DFT results

| Formula | Symmetry | System | Functional | Remark | Result |
|---|---|---|---|---|---|
| the aqueous reaction HF + SiCl(OH)(OSiH3)2 → HCl + SiF(OH)(OSiH3)2 | - | undissociated molecules at 1 mol/L in pure water, no explicit solvent | DLPNO-CCSD(T)/CBS//B3LYP-D4 plus ωB97M-V/SMD solvation | checked against only a few measurements; the continuum hydrates HF too weakly | Gibbs energy of reaction at 25 °C -45.1 kJ/mol |
| otherwise H-covered Si(001)-2×1 | - | band of the antisymmetric stretch of H bonded to two Si (one mode per cell) at the reacting site after the step Cl* + H* → HCl(g) (with both atoms from the first of two neighbouring top atoms that aren't dimerised (SiH-Cl and SiH-H); each site atom also has an outer H), 2.4 nm² cell | PBEsol | not checked against measurements; the product may have lower forms; rough, from few k-points | infrared intensity (per cell, summed over both in-plane directions) 920 km/mol |
| V2IrB2 | Pnnm | r2SCAN structure, axes c < a < b | r2SCAN | - | mean Fermi velocity 3.27 ×10⁵ m/s |
| Cl atom elimination from MoClBr upon gas-phase electron capture to leave the MoBr⁻ anion | - | - | r²SCAN-D4//ωB97X-D3(BJ) | not checked against measurements | thermochemical threshold energy at 0 K 2.64 eV |
| monoclinic (P21/c) ZrO2 with Gd on 6.25% of the cation sites and compensating vacancies on 1.56% of the O sites | - | clamped to the polar phase's (111) plane at +1% biaxial strain, in its own lowest orientation, one quasi-random Zr30Gd2O63 cell | r2SCAN | not checked against measurements | mean static permittivity (at fixed strain) 21.4; static permittivity normal to the film (at fixed strain, with its long axis at about 55° to the film's normal, its twofold axis at about 55° to the film's normal and the normal within its obtuse angle) 22.4; mean optical permittivity 4.95; lowest principal static permittivity (at fixed strain) 18.9; middle principal static permittivity (at fixed strain) 22.1; highest principal static permittivity (at fixed strain) 23.1 |
| transformation of H3PO4 + SiH2(SiH3)2 into P(O)(OH)2(OSiH(SiH3)2) + H2 with H2O as the solvent | - | solutes in molecular (undissociated) form, 1 M in pure water, implicit solvation only | ωB97M-V/SMD//B3LYP-D4 | checked against only a few measurements | Gibbs energy of reaction at 25 °C -39.3 kJ/mol; electronic energy of reaction -48.2 kJ/mol |
| rhodium | Fm-3m | substitutional Nb solute on the Rh site at a coherent (111) twin boundary | PBEsol on r²SCAN geometries | not checked against measurements | segregation energy (on the site nearest the fault plane, negative if bound) -0.061 eV; segregation energy (on the lowest site near the fault, negative if bound) -0.119 eV |
| the gas-phase dissociative electron attachment e⁻ + Mo(CO)(NH3) → Mo(CO)⁻ + NH3 | - | - | B2GP-PLYP-D3(BJ)//ωB97X-D3(BJ) | not checked against measurements; a ground state's spin is unsure | thermochemical threshold energy at 0 K 0.39 eV |
| amorphous SiO2 with 4.1 OH per nm² | - | bis(ethylcyclopentadienyl)ruthenium adsorbed on a full inhibitor layer of (3-aminopropyl)triethoxysilane (bound by APTES + H* → SiC7H18NO2* + C2H6O; 1.4 per nm²), 1.45 nm² cell | transition-state theory on r²SCAN+rVV10 | not checked against measurements; one patch of a glass that a learned potential made; the slab has a lower form; with estimated vibrations | Arrhenius activation energy of molecular desorption (250 °C) 0.76 eV; log10 of the prefactor of molecular desorption in s⁻¹ (250 °C) 18.2; log10 of the rate constant of molecular desorption in s⁻¹ (150 °C) 9.1; log10 of the rate constant of molecular desorption in s⁻¹ (250 °C) 10.9; log10 of the rate constant of molecular desorption in s⁻¹ (350 °C) 12.1 |
| Mo | Im-3m | in shear on (123) along [11-1], other stresses relaxed | r2SCAN | - | true shear stress (at 21% shear strain) 17.5 GPa; true shear stress (at 24.5% shear strain) 18.1 GPa; true shear stress (at 26.2% shear strain) 18.0 GPa; true shear stress (at 28% shear strain) 17.3 GPa |
| oxygen vacancy (V_O) close to the interface between amorphous HfO2 and amorphous InGaZn4O7 | - | 2.0 Å into the amorphous InGaZn4O7 from interface 2, total charge +2, reaction: H in the O vacancy + H on a nearby anion → the vacancy + H2 | HISS + transition-state theory with a kT/h prefactor | one path at one site in one model; the H2 is bound to the site; not checked against measurements | log10 of the zero-point-corrected forward rate per second (at 125 °C) -8.6; log10 of the zero-point-corrected forward rate per second (at 400 °C) 0.4; log10 of the zero-point-corrected reverse rate per second (at 125 °C) 3.7; log10 of the zero-point-corrected reverse rate per second (at 400 °C) 7.7 |
| (001) face of bare monoclinic WO3 | - | ordered monolayer of the carboxylic acid C12H24O3 (R-COOH → RCOO* + H*, R = 11-hydroxyundecyl, H* on a surface anion) | rev-vdW-DF2 | not checked against measurements; a small difference, which magnifies errors; at one density or more, protons moved, so the layer isn't quite the equation's product | reaction energy per added molecule (on going from 1.84 to 3.69 per nm², negative if favourable) -2.3 eV |
| initially unpassivated nickel (110) surface with hydrogen adsorbed to an areal density of 8.8 atoms/nm² | - | reaction H(g) → H(surface), cell area 0.68 nm² | RPBE//r²SCAN+rVV10 | r2SCAN+rVV10 missed its lab check; its electronic state is in doubt | mean reaction energy (from zero up to this coverage) -2.52 eV |
| amorphous InGaZnO4 | - | O atom (bonded to 1 In and 2 Ga; 3.05 Å from the defect) at an O vacancy (charge +2; the missing O was bonded to 1 In, 1 Ga and 2 Zn; nearest metals Ga at 2.0 Å, Zn at 2.1 Å, Zn at 2.2 Å, In at 2.4 Å and Ga at 3.5 Å) | r2SCAN | not checked against measurements; a learned potential made the glass; without the cell's charged background, about 0.2 eV higher per unit of positive charge; with the core hole its sign may differ | initial-state O 1s binding-energy shift (relative to its element's mean in the defect-free film) 0.28 eV; initial-state O 1s binding-energy shift (relative to the same atom without the defect) 0.27 eV |
| amorphous In-Ga-Zn oxide (In:Ga:Zn = 1:1:2) | - | In atom (bonded to 5 O; 2.95 Å from the defect) at an O vacancy holding two H (charge 0; as two H on metals; the missing O was bonded to 1 In and 3 Zn; nearest metals Zn at 1.8 Å, In at 2.1 Å, Zn at 2.1 Å, Zn at 2.6 Å and Zn at 3.5 Å) | HSE06 on r²SCAN geometries | such values missed their lab check, which had only other elements; a learned potential made the glass | quadrupole coupling C_Q of ¹¹⁵In 261 MHz |
| [Mg(HO2)(H2O)5]⁺(aq) | - | octahedral, singlet, ligand bound by 1 O, protonated at O; ligand, in any protonation state: peroxide | ωB97M-V/SMD//B3LYP-D4 with no outer waters | - | Wiberg bond order from Mg to the ligand's O 0.13; Wiberg bond order from Mg to water 0.09 |
| the gas-phase dissociative electron attachment e⁻ + SiH3CH2SiH2Me → CH3SiH2CH2SiH2 + H⁻ | - | parent molecule: 1,3-disilabutane | B2GP-PLYP-D3(BJ)//ωB97X-D3(BJ) | not checked against measurements | thermochemical threshold energy at 0 K 3.29 eV |
| Al(CH3CH(CH2)CH3)3 adsorbed on Al-terminated θ-CuAl2(001) | - | - | optB88-vdW//rev-vdW-DF2 | the same calculation in rev-vdW-DF2 missed its lab check; some starts fell apart, so it may be short-lived | adsorption energy (negative if bound) -1.46 eV; formation energy (against Al(s), CH4(g) and H2(g)) 6.12 eV |
| Ru(chd) adsorbed on Ru/Si-terminated CsCl-type RuSi(110) | - | chd: 1,3-cyclohexadiene | rev-vdW-DF2 | this method missed its lab check | formation energy (against Ru(s), CH4(g) and H2(g)) 5.84 eV |
| surface decomposition of RuH2* to RuH* + H* on the Al termination of RuAl(100) | - | - | harmonic transition-state theory on RPBE//rev-vdW-DF2 | - | log10 of the forward rate constant in s⁻¹ (200 °C) 1.9; log10 of the forward rate constant in s⁻¹ (300 °C) 4.0; log10 of the forward rate constant in s⁻¹ (400 °C) 5.5; log10 of the backward rate constant in s⁻¹ (300 °C, per site at unit coverages) 9.8 |
| sapphire (alumina) | - | vanadium atom occupying an Al lattice site, charge state -1, 3 unpaired electrons, free-carrier scattering neglected, defect concentration 1 × 10²⁰ cm⁻³, directionally averaged | r²SCAN + T-matrix and Boltzmann transport | this method missed its lab check on dopants that give free carriers; the defect's scattering is probably a little low; leaves out scattering by the defect's spin or reorientation | lattice thermal conductivity at 300 K (with only the defect's force-constant change) 36.4 W/(m K) |
| isolated neutral O–W atom pair | - | lowest state identified, spin-unrestricted SCF | scalar-relativistic r²SCAN | - | expectation value of S² (1.1 Å apart) 1.00; expectation value of S² (1.2 Å apart) 1.01; expectation value of S² (1.3 Å apart) 1.01; expectation value of S² (1.4 Å apart) 1.01; expectation value of S² (1.5 Å apart) 1.01 |
| wurtzite zinc oxide | P63mc | point defect Sb_Zn | G₀W₀@r²SCAN + r²SCAN relaxation energies | the host's gap may be too narrow; not converged with the cell's size; not checked against measurements | transition level above valence band (+2/+1) 1.64 eV |
| 4H-SiC | P63mc | Ge on Si's site next to interstitial H, 4H polytype, charge 0, spin 1/2, on the quasi-cubic site of Si, about Cs symmetry, nucleus: Si with 4 C at 1.87 to 1.89 Å, 3.97 Å from the atom with the most spin, mean of 2 alike | PBEsol on HSE06 geometries | this charge is never the stable one | net spin on the atom (in its Voronoi cell) 0.016 electrons |
| sinoite (disilicon dinitride oxide) | - | N_O–Vac_O, charge -1, Cs symmetry, local vibrational mode: the 2nd highest of 2, in a phonon gap | RPBE at r²SCAN's lattice | its lab check passed, but had no case like this; the structure may be metastable in r2SCAN; may lie within the host's longitudinal optical band | harmonic wavenumber 787 cm-1 |
| Ga-Zn-O in the amorphous phase (Ga:Zn at. ratio 1:5) | - | O atom (bonded to 1 Ga and 2 Zn; 2.70 Å from the defect) at interstitial H (charge +1; as a hydroxyl; nearest metals Ga at 2.3 Å, Zn at 2.6 Å, Ga at 2.7 Å, Zn at 2.9 Å and Zn at 3.1 Å) | LAK on r²SCAN geometries | such values missed their lab check; a learned potential made the glass; the sign means little, as η is near 1 | quadrupole coupling C_Q of ¹⁷O -4.19 MHz |
| gas-phase ion-pair formation e⁻ + RhCp(CO)(N2) → Rh(CO)(N2)⁺ + Cp⁻ + e⁻ | - | - | ωB97M-V//ωB97X-D3(BJ) | not checked against measurements; far from the other functionals | thermochemical threshold energy at 0 K 8.80 eV |
| aqueous reaction H2O + Si(OH)3(OSi(OH)2(OSi(OH)3)) → Si(OH)4 + Si(OH)3(OSi(OH)3) | - | solutes in molecular (undissociated) form, 1 M in pure water, implicit solvation only | r²SCAN-D4/SMD//B3LYP-D4 | checked against only a few measurements | Gibbs energy of reaction at 25 °C 8.0 kJ/mol |
| flat, clean (110) facet of Os2Al3-structured Ru2Al3 | - | 1×1 surface unit cell | LAK + Boltzmann transport | the same calculation in r2SCAN missed its lab check on pure metals | diffuseness 1 - p of electron scattering (share of drift momentum lost, 0 if specular) 0.418; added resistivity times thickness per surface of a thick film (averaged over current directions) 21.42 μΩ cm nm; added resistivity times thickness per surface of a thick film (current along [1-10]) 14.17 μΩ cm nm; added resistivity times thickness per surface of a thick film (current along [001]) 28.68 μΩ cm nm; diffuseness 1 - p of electron scattering (share of drift momentum lost, 0 if specular) (before relaxation) 0.423; added resistivity times thickness per surface of a thick film (if it were fully diffuse) 51.29 μΩ cm nm |
| a-InGaZnO (In:Ga:Zn = 1:4:1) | - | In atom (with a share of the trapped electrons; neighbours O at 2.08, 2.16, 2.35 and 2.42 Å; nearest metal Ga at 2.67 Å; 1.68 Å from the defect) at an O vacancy (charge 0; the missing O was bonded to 1 In and 1 Ga; nearest metals Ga at 1.6 Å, In at 1.7 Å, Ga at 2.8 Å, Zn at 3.0 Å and Ga at 3.7 Å) | HSE06 on r²SCAN geometries | such values missed their lab check, which had only other elements; a learned potential made the glass | quadrupole coupling C_Q of ¹¹⁵In -392 MHz; field-gradient asymmetry η 0.62 |
| 3R-molybdenum disulfide | - | point defect Al_i | DD-RSH-CAM | a lower state may be missing; a less sure level; may be too deep; this method missed its lab check | transition level above valence band (+1/0) 1.30 eV; transition level below conduction band (+1/0) 0.08 eV |
| HCO* → CO* + H* on the Si-terminated (10-11) surface of hexagonal MoSi2 | - | - | r²SCAN+rVV10//rev-vdW-DF2 | the same calculation in rev-vdW-DF2 missed its lab check; the saddle has no imaginary mode on a rigid slab; a much lower path may exist; the saddle is mainly another motion than the bond's breaking | activation barrier from the adsorbed reactant 1.33 eV |